First-principles data

| formula | case | functional | length of the newly formed Ga-Si bond in the product [Å] |
|---|---|---|---|
| Si(100)-2×1 with both atoms of every dimer capped by a single H | reaction Si-H* + GaMe3 → Si-GaMe2* + CH4 (ligand exchange on a hydrogen-ended surface), 1.18 nm² supercell | r2SCAN+rVV10 | 2.40 |